Relaxed structures from a DFT study of interstitial O at the Ga core of the 90° Shockley partial in GaSb (F-43m)

They can include metastable forms and reference structures, such as a clean host or a free molecule. Learned potentials proposed many of the starting structures, and made any amorphous part.

The defect in the dipole's cell (Ga288OSb288), relaxed in r2SCAN:
577
Lattice="21.2393 -21.3152 0.0118 23.7565 21.3152 -0.032 0 0 17.3492" pbc="T T T"
Sb 22.108 -18.206 0.013
Ga 24.584 -17.308 0.013
Sb 24.481 -14.651 0.009
Sb 16.969 -14.631 0.011
Ga 19.48 -13.746 0.013
Ga 26.947 -13.718 0.003
Sb 11.879 -11.086 0.022
Sb 19.442 -11.084 0.009
Sb 26.915 -11.076 -0.001
Ga 21.951 -10.203 0.005
Sb 29.423 -7.563 -0.007
Sb 21.984 -7.543 0.005
Ga 24.491 -6.653 0
Ga 31.915 -6.703 0.014
Ga 9.288 -6.617 0.02
Ga 16.984 -6.641 0
Sb 31.964 -4.052 0.013
Sb 9.203 -3.957 0.022
Sb 24.614 -3.992 -0.002
Ga 4.138 -3.097 0.018
Ga 19.669 -3.101 -0.003
Ga 27.124 -3.093 -0.009
Sb 20.045 -0.456 -0.001
Ga 1.215 0.45 0.037
Sb 22.863 3.109 -0.007
Sb 38.344 3.068 0.005
Ga 25.384 4.017 -0.007
Ga 40.84 4.024 -0.01
Ga 18.014 4.068 -0.012
Sb 33.097 6.612 0.023
Sb 18.076 6.696 -0.003
Sb 25.5 6.673 -0.004
Ga 35.626 7.533 -0.005
Ga 20.558 7.572 -0.008
Ga 28.021 7.553 0.001
Sb 20.573 10.216 -0.001
Sb 28.058 10.215 -0.002
Ga 15.601 11.04 0.022
Ga 23.058 11.114 -0.01
Ga 30.574 11.1 0.012
Sb 23.017 13.768 -0.011
Sb 30.544 13.767 -0.004
Ga 18.047 14.572 -0.017
Ga 25.508 14.661 -0.012
Sb 25.399 17.318 -0.019
Ga 20.395 18.184 -0.017
Sb 3.756 -0.443 0.1
Ga 8.447 0.407 0.065
Ga 33.073 3.918 0.068
Sb 15.577 13.677 0.065
Ga 34.462 -3.262 0.186
Ga 15.373 0.659 0.172
O 13.664 0.207 0.406
Sb 34.98 -0.682 0.692
Ga 12.285 0.606 1.503
Sb 37.616 -0.654 1.919
Sb 13.218 -3.835 2.008
Sb 30.62 -11.099 2.143
Ga 13.167 -6.527 2.098
Ga 15.855 -3.042 2.135
Sb 31.107 -0.495 2.12
Sb 23.75 -0.441 2.15
Ga 26.296 0.465 2.091
Ga 42.501 0.475 2.14
Sb 26.642 3.112 2.149
Sb 11.846 3.194 2.053
Ga 7.016 4.055 2.123
Ga 14.289 4.109 2.134
Ga 9.407 7.59 2.097
Sb 21.644 17.289 2.15
Ga 24.111 18.196 2.148
Sb 18.38 -18.188 2.179
Ga 20.87 -17.29 2.183
Sb 20.747 -14.638 2.177
Sb 28.18 -14.622 2.155
Ga 15.654 -13.787 2.18
Ga 23.24 -13.753 2.174
Sb 15.648 -11.098 2.172
Sb 23.198 -11.098 2.169
Ga 33.121 -10.291 2.156
Ga 10.62 -10.153 2.195
Ga 18.174 -10.204 2.18
Ga 25.687 -10.201 2.17
Sb 33.11 -7.664 2.162
Sb 10.63 -7.456 2.181
Sb 18.212 -7.531 2.185
Sb 25.714 -7.55 2.167
Ga 20.741 -6.655 2.175
Ga 28.207 -6.671 2.159
Sb 5.444 -3.966 2.196
Sb 20.872 -3.992 2.181
Sb 28.304 -4.014 2.16
Ga 38 -3.269 2.166
Ga 30.798 -3.153 2.185
Ga 23.399 -3.09 2.165
Ga 7.95 -3.018 2.233
Ga 18.952 0.447 2.216
Sb 4.58 3.102 2.173
Sb 19.156 3.105 2.164
Ga 36.93 3.867 2.167
Ga 21.651 4.005 2.164
Ga 29.21 3.974 2.159
Sb 29.296 6.649 2.161
Sb 36.881 6.576 2.156
Sb 14.344 6.73 2.161
Sb 21.764 6.66 2.163
Ga 16.837 7.55 2.167
Ga 31.84 7.513 2.205
Ga 24.261 7.567 2.164
Sb 16.847 10.184 2.185
Sb 24.3 10.225 2.163
Sb 31.866 10.208 2.179
Ga 19.322 11.084 2.168
Ga 26.804 11.12 2.164
Sb 19.283 13.731 2.168
Sb 26.779 13.782 2.161
Ga 21.756 14.636 2.159
Ga 29.286 14.686 2.168
Sb 23.76 20.854 2.161
Ga 35.584 -6.818 2.273
Sb 16.473 -0.443 2.274
Ga 5.05 0.457 2.267
Sb 34.286 3.015 2.29
Sb 35.558 -4.187 2.373
Sb 7.632 -0.359 2.442
Ga 33.551 0.448 2.609
Sb 12.646 -0.402 3.981
Sb 41.217 -0.462 4.245
Ga 29.879 0.453 4.241
Ga 38.644 0.455 4.201
Ga 10.652 4.135 4.243
Sb 24.474 -14.654 4.344
Sb 16.965 -14.646 4.343
Ga 19.478 -13.758 4.343
Ga 26.952 -13.766 4.338
Sb 19.445 -11.098 4.34
Sb 26.902 -11.121 4.334
Ga 29.384 -10.252 4.318
Ga 21.953 -10.214 4.338
Ga 14.39 -10.149 4.33
Sb 21.989 -7.555 4.336
Sb 29.379 -7.62 4.326
Sb 14.406 -7.454 4.304
Ga 31.879 -6.85 4.33
Ga 24.491 -6.656 4.333
Sb 31.881 -4.233 4.327
Sb 24.614 -4 4.328
Ga 19.625 -3.083 4.344
Ga 27.117 -3.104 4.325
Ga 12.066 -2.999 4.251
Sb 27.394 -0.45 4.301
Ga 1.226 0.461 4.334
Sb 15.438 3.104 4.285
Sb 22.875 3.109 4.329
Sb 38.313 3.1 4.319
Sb 8.193 3.234 4.329
Ga 17.929 3.984 4.327
Ga 25.399 4.013 4.321
Ga 40.836 4.009 4.307
Sb 18.031 6.637 4.336
Sb 25.516 6.676 4.325
Sb 10.643 6.755 4.261
Ga 20.52 7.533 4.329
Ga 35.626 7.516 4.336
Ga 13.125 7.593 4.327
Ga 28.038 7.568 4.325
Sb 13.116 10.217 4.335
Sb 20.555 10.184 4.331
Sb 28.084 10.24 4.327
Ga 23.04 11.094 4.332
Ga 30.607 11.15 4.337
Sb 23.003 13.75 4.329
Sb 30.613 13.837 4.329
Ga 18.048 14.596 4.345
Ga 25.492 14.643 4.326
Sb 25.375 17.298 4.319
Ga 20.402 18.202 4.313
Sb 22.117 -18.201 4.351
Ga 24.593 -17.302 4.354
Sb 11.879 -11.099 4.356
Ga 16.957 -6.606 4.352
Ga 9.381 -6.497 4.36
Sb 39.211 -4.071 4.361
Sb 17.048 -3.935 4.356
Sb 9.399 -3.789 4.365
Ga 4.103 -3.115 4.354
Sb 3.728 -0.459 4.364
Sb 20.029 -0.44 4.429
Ga 15.147 0.442 4.37
Ga 22.57 0.458 4.36
Sb 30.436 3.069 4.355
Sb 33.09 6.6 4.406
Ga 15.615 11.03 4.363
Sb 15.599 13.657 4.404
Ga 34.29 -3.29 4.538
Ga 33.056 3.904 4.465
Ga 8.791 0.671 4.709
Sb 33.806 -0.695 5.061
Ga 11.059 0.653 5.767
Sb 31.16 -0.668 6.258
Sb 37.659 -0.502 6.433
Ga 42.477 0.459 6.421
Sb 11.804 3.153 6.382
Ga 9.417 7.584 6.45
Sb 18.351 -18.201 6.514
Ga 20.849 -17.306 6.517
Sb 20.734 -14.65 6.516
Sb 28.18 -14.611 6.523
Ga 23.23 -13.767 6.515
Ga 15.7 -13.735 6.51
Sb 15.671 -11.065 6.494
Sb 23.187 -11.111 6.51
Sb 30.624 -11.097 6.489
Ga 33.114 -10.256 6.516
Ga 10.62 -10.162 6.525
Ga 18.194 -10.195 6.506
Ga 25.676 -10.219 6.5
Sb 25.697 -7.571 6.502
Sb 33.106 -7.628 6.526
Sb 10.629 -7.467 6.526
Sb 18.231 -7.533 6.5
Ga 20.755 -6.657 6.502
Ga 28.19 -6.71 6.497
Ga 13.168 -6.556 6.503
Sb 28.257 -4.067 6.498
Sb 5.419 -3.999 6.512
Sb 20.883 -4 6.496
Sb 13.217 -3.869 6.499
Ga 30.745 -3.269 6.476
Ga 37.957 -3.167 6.508
Ga 23.411 -3.098 6.498
Ga 7.914 -3.044 6.514
Ga 15.811 -3.003 6.548
Sb 23.773 -0.451 6.515
Ga 26.276 0.483 6.493
Sb 4.584 3.117 6.513
Sb 19.126 3.091 6.501
Sb 26.622 3.126 6.5
Ga 14.292 4.008 6.466
Ga 21.637 3.989 6.493
Ga 29.17 4.012 6.494
Ga 37.036 3.995 6.525
Ga 7.031 4.069 6.527
Sb 14.324 6.656 6.481
Sb 21.754 6.65 6.497
Sb 29.28 6.675 6.504
Sb 36.947 6.663 6.502
Ga 16.811 7.523 6.507
Ga 24.257 7.55 6.494
Ga 31.816 7.551 6.541
Sb 16.838 10.164 6.529
Sb 24.296 10.209 6.497
Sb 31.856 10.232 6.516
Ga 19.32 11.058 6.5
Ga 26.801 11.1 6.496
Sb 19.292 13.703 6.498
Sb 26.769 13.762 6.492
Ga 21.755 14.644 6.495
Ga 29.274 14.658 6.493
Sb 21.647 17.302 6.488
Ga 24.118 18.209 6.488
Sb 23.782 20.87 6.467
Ga 35.592 -6.804 6.578
Sb 35.563 -4.173 6.647
Sb 7.322 -0.429 6.62
Ga 4.841 0.455 6.561
Ga 18.681 0.45 6.569
Sb 34.518 3.066 6.634
Sb 16.071 -0.342 6.719
Ga 35.234 0.493 6.944
Sb 11.046 -0.407 8.257
Ga 30.153 0.454 8.539
Sb 14.445 -7.513 8.647
Ga 11.705 -3.001 8.563
Sb 27.574 -0.456 8.586
Sb 41.369 -0.466 8.624
Ga 38.891 0.44 8.553
Ga 22.533 0.46 8.649
Sb 30.477 3.098 8.633
Ga 10.677 4.091 8.573
Sb 10.639 6.717 8.613
Ga 13.125 7.556 8.647
Sb 22.109 -18.204 8.688
Ga 24.585 -17.307 8.688
Sb 24.481 -14.65 8.683
Sb 16.967 -14.631 8.685
Ga 19.479 -13.748 8.686
Ga 26.947 -13.716 8.678
Sb 11.879 -11.089 8.697
Sb 19.443 -11.088 8.68
Sb 26.915 -11.075 8.674
Ga 14.404 -10.19 8.671
Ga 21.952 -10.206 8.678
Ga 29.406 -10.204 8.657
Sb 29.423 -7.561 8.669
Sb 21.987 -7.548 8.675
Ga 24.494 -6.656 8.673
Ga 31.915 -6.703 8.688
Ga 9.298 -6.614 8.695
Ga 16.984 -6.644 8.671
Sb 31.964 -4.052 8.687
Sb 39.2 -4.101 8.653
Sb 9.205 -3.95 8.7
Sb 17.108 -3.983 8.66
Sb 24.618 -3.996 8.669
Ga 4.138 -3.098 8.695
Ga 19.66 -3.105 8.668
Ga 27.128 -3.095 8.663
Sb 20.02 -0.458 8.662
Ga 1.214 0.452 8.71
Sb 8.259 3.111 8.665
Sb 22.858 3.107 8.666
Sb 38.343 3.068 8.679
Sb 15.511 3.233 8.67
Ga 33.074 3.918 8.743
Ga 25.381 4.016 8.667
Ga 40.838 4.024 8.664
Ga 17.991 4.053 8.669
Sb 33.097 6.611 8.697
Sb 18.063 6.686 8.675
Sb 25.498 6.672 8.67
Ga 35.626 7.531 8.669
Ga 20.547 7.565 8.668
Ga 28.02 7.554 8.675
Sb 13.119 10.182 8.655
Sb 20.57 10.212 8.674
Sb 28.059 10.217 8.672
Ga 15.603 11.044 8.697
Ga 23.055 11.111 8.665
Ga 30.577 11.104 8.687
Sb 15.578 13.68 8.739
Sb 23.017 13.766 8.664
Sb 30.55 13.773 8.672
Ga 18.047 14.574 8.658
Ga 25.508 14.66 8.663
Sb 25.4 17.317 8.656
Ga 20.394 18.184 8.657
Sb 3.756 -0.443 8.776
Ga 8.569 0.431 8.773
Ga 34.463 -3.261 8.861
Ga 14.937 0.672 8.998
Sb 34.979 -0.681 9.367
Ga 12.658 0.664 10.046
Sb 37.615 -0.654 10.594
Sb 13.228 -3.85 10.685
Sb 11.874 3.159 10.71
Sb 28.181 -14.619 10.829
Ga 23.238 -13.752 10.847
Sb 15.649 -11.101 10.85
Sb 23.197 -11.097 10.844
Sb 30.621 -11.097 10.82
Ga 33.12 -10.287 10.832
Ga 25.686 -10.201 10.845
Sb 33.11 -7.661 10.838
Sb 25.714 -7.55 10.842
Ga 20.744 -6.662 10.845
Ga 28.207 -6.67 10.835
Ga 13.173 -6.54 10.774
Sb 20.878 -4 10.844
Sb 28.304 -4.014 10.835
Ga 37.999 -3.268 10.841
Ga 23.404 -3.094 10.833
Ga 15.863 -3.043 10.807
Sb 31.108 -0.495 10.795
Sb 23.766 -0.446 10.799
Ga 26.306 0.465 10.753
Ga 42.493 0.476 10.81
Sb 4.583 3.105 10.847
Sb 19.152 3.104 10.838
Sb 26.645 3.113 10.82
Ga 36.93 3.866 10.842
Ga 21.648 4.004 10.837
Ga 29.212 3.975 10.831
Ga 7.02 4.059 10.8
Ga 14.285 4.149 10.805
Sb 29.297 6.649 10.834
Sb 36.881 6.575 10.832
Sb 21.762 6.659 10.837
Sb 14.348 6.758 10.841
Ga 9.409 7.591 10.776
Ga 16.843 7.56 10.845
Ga 24.259 7.566 10.838
Sb 24.3 10.225 10.838
Ga 19.325 11.088 10.842
Ga 26.805 11.121 10.839
Sb 19.284 13.734 10.842
Sb 26.781 13.783 10.835
Ga 21.756 14.637 10.833
Ga 29.289 14.688 10.844
Sb 21.642 17.289 10.824
Ga 24.109 18.196 10.821
Sb 23.749 20.853 10.826
Sb 18.377 -18.187 10.853
Ga 20.867 -17.289 10.856
Sb 20.745 -14.637 10.851
Ga 15.653 -13.789 10.856
Ga 10.621 -10.153 10.87
Ga 18.176 -10.211 10.851
Sb 10.633 -7.455 10.859
Sb 18.217 -7.541 10.851
Ga 35.584 -6.816 10.948
Sb 5.447 -3.963 10.873
Ga 30.798 -3.154 10.86
Ga 7.955 -3.014 10.913
Sb 16.421 -0.428 10.882
Ga 18.915 0.448 10.861
Ga 5.059 0.461 10.931
Ga 31.84 7.514 10.879
Sb 16.85 10.192 10.86
Sb 31.867 10.209 10.853
Sb 35.557 -4.185 11.048
Sb 34.286 3.014 10.965
Sb 7.647 -0.354 11.106
Ga 33.551 0.448 11.286
Sb 12.675 -0.365 12.588
Ga 12.084 -2.963 12.911
Sb 41.216 -0.461 12.919
Ga 29.878 0.453 12.915
Ga 38.644 0.455 12.876
Sb 15.444 3.103 12.943
Ga 10.665 4.106 12.91
Sb 10.649 6.735 12.928
Sb 22.114 -18.199 13.023
Ga 24.589 -17.299 13.024
Sb 24.472 -14.651 13.017
Sb 16.965 -14.646 13.019
Ga 19.477 -13.758 13.019
Ga 26.95 -13.764 13.011
Sb 11.88 -11.098 13.031
Sb 19.444 -11.097 13.016
Sb 26.901 -11.119 13.009
Ga 29.383 -10.251 12.994
Ga 21.953 -10.214 13.013
Ga 14.391 -10.148 13.007
Sb 21.989 -7.555 13.011
Sb 29.378 -7.619 13.003
Sb 14.409 -7.452 12.984
Ga 31.878 -6.85 13.007
Ga 24.491 -6.655 13.008
Ga 16.964 -6.618 13.015
Ga 9.386 -6.487 13.037
Sb 31.88 -4.232 13.004
Sb 39.21 -4.071 13.035
Sb 17.065 -3.952 13.013
Sb 24.613 -3.998 13.001
Sb 9.411 -3.776 13.041
Ga 4.1 -3.116 13.026
Ga 19.64 -3.093 13.009
Ga 27.116 -3.102 12.999
Sb 3.71 -0.461 13.012
Sb 20.076 -0.452 13.038
Sb 27.391 -0.448 12.973
Ga 15.181 0.435 13.031
Ga 1.213 0.462 12.994
Ga 22.601 0.458 13.003
Sb 22.883 3.111 12.998
Sb 30.436 3.069 13.029
Sb 38.312 3.099 12.995
Sb 8.195 3.233 13.001
Ga 17.931 3.986 13.003
Ga 25.404 4.015 12.992
Ga 40.835 4.009 12.983
Sb 18.035 6.639 13.011
Sb 25.519 6.678 12.998
Ga 20.523 7.534 13.005
Ga 35.627 7.516 13.011
Ga 13.121 7.6 13.007
Ga 28.041 7.57 12.998
Sb 13.113 10.222 13.013
Sb 20.556 10.185 13.005
Sb 28.087 10.242 13.001
Ga 15.614 11.031 13.038
Ga 23.041 11.095 13.007
Ga 30.61 11.153 13.012
Sb 23.003 13.75 13.003
Sb 30.618 13.842 13.004
Ga 18.048 14.597 13.02
Ga 25.492 14.643 13
Sb 25.373 17.298 12.992
Ga 20.402 18.203 12.988
Ga 33.056 3.904 13.14
Sb 33.09 6.601 13.08
Sb 15.598 13.657 13.079
Ga 34.289 -3.289 13.214
Ga 8.781 0.666 13.372
Sb 33.805 -0.694 13.739
Ga 11.054 0.651 14.409
Sb 31.156 -0.667 14.935
Sb 37.66 -0.502 15.109
Ga 42.479 0.458 15.096
Sb 11.808 3.138 15.059
Ga 14.292 4 15.119
Ga 9.418 7.574 15.115
Sb 23.785 20.871 15.139
Sb 18.351 -18.201 15.188
Ga 20.849 -17.305 15.192
Sb 20.733 -14.649 15.192
Sb 28.177 -14.611 15.194
Ga 23.23 -13.765 15.19
Ga 15.701 -13.734 15.186
Sb 15.671 -11.063 15.171
Sb 23.186 -11.109 15.186
Sb 30.624 -11.104 15.16
Ga 33.112 -10.256 15.195
Ga 10.623 -10.154 15.199
Ga 18.195 -10.192 15.182
Ga 25.675 -10.218 15.176
Sb 25.695 -7.568 15.178
Sb 33.105 -7.629 15.204
Sb 10.634 -7.456 15.203
Sb 18.23 -7.53 15.175
Ga 20.755 -6.655 15.178
Ga 28.188 -6.708 15.173
Ga 13.17 -6.526 15.175
Sb 28.254 -4.064 15.175
Sb 5.416 -4.003 15.184
Sb 20.887 -3.997 15.172
Sb 13.228 -3.829 15.168
Ga 30.743 -3.268 15.151
Ga 37.957 -3.168 15.184
Ga 23.413 -3.094 15.172
Ga 7.909 -3.045 15.186
Ga 15.849 -3.027 15.207
Sb 7.261 -0.439 15.245
Sb 23.77 -0.447 15.184
Ga 18.823 0.447 15.186
Ga 4.797 0.457 15.211
Ga 26.273 0.484 15.165
Sb 4.577 3.12 15.182
Sb 19.151 3.099 15.168
Sb 26.622 3.128 15.174
Ga 21.653 3.997 15.164
Ga 29.171 4.013 15.168
Ga 37.036 3.995 15.201
Ga 7.026 4.07 15.195
Sb 14.323 6.65 15.153
Sb 21.764 6.655 15.17
Sb 29.281 6.677 15.178
Sb 36.948 6.664 15.177
Ga 16.811 7.521 15.18
Ga 24.264 7.553 15.167
Ga 31.818 7.554 15.215
Sb 16.837 10.163 15.204
Sb 24.298 10.211 15.171
Sb 31.859 10.236 15.19
Ga 19.319 11.057 15.174
Ga 26.802 11.101 15.17
Sb 19.292 13.703 15.173
Sb 26.767 13.761 15.166
Ga 21.755 14.644 15.169
Ga 29.271 14.655 15.166
Sb 21.647 17.302 15.162
Ga 24.117 18.209 15.161
Ga 35.591 -6.805 15.253
Sb 35.563 -4.174 15.322
Sb 16.285 -0.392 15.264
Sb 34.518 3.067 15.31
Ga 35.235 0.494 15.62
Sb 10.887 -0.435 16.891
Ga 11.698 -2.976 17.232
Ga 38.895 0.44 17.23
Ga 30.145 0.455 17.216
Ga 10.658 4.079 17.239
Ga 14.403 -10.181 17.345
Ga 29.406 -10.208 17.328
Sb 14.442 -7.501 17.319
Sb 39.201 -4.102 17.327
Sb 17.117 -3.981 17.343
Sb 27.562 -0.453 17.266
Sb 41.375 -0.466 17.302
Ga 22.55 0.461 17.334
Sb 8.237 3.098 17.333
Sb 30.474 3.098 17.309
Sb 15.534 3.267 17.327
Sb 10.632 6.707 17.282
Ga 13.12 7.542 17.32
Sb 13.118 10.172 17.331
